Simulation summary

When the O_i defect in TbFeO3 (space group Pnma) is calculated with r²SCAN+U (remark: 4f moments left out), the binding energy Eb of one inserted O atom is -1.65 eV, the volume change on inserting one O atom is 10.6 Å³, the difference in total cell magnetic moment (with minus without one interstitial O atom) is 0.00 μ_B and the magnitude of the relaxation volume of a single O interstitial is 10.63 Å³.